Q: What does PBEsol ΔSCF on r2SCAN+rVV10 geometries give for a surface Ir atom (bonded to 9 Ir, and to Al of the adsorbate; 1.2 Å below the adsorbate-free surface's top heavy atom) beside reacted AlMeCl2 (split into AlCl2 (on Ir and O) and CH3 (on O)) on O-covered Ir(111) (0.25 ML, fcc sites, 2×2) (adsorbate coverage of 0.98 per nm²) (remark: its lab check passed, but had no case like this; other products may be lower)?
A: The Ir 4f7/2 XPS peak position on a Fermi-referenced binding-energy scale calibrated with one measured line is 60.44 eV and the Ir 4f7/2 core-level shift with respect to the substrate line is -0.37 eV.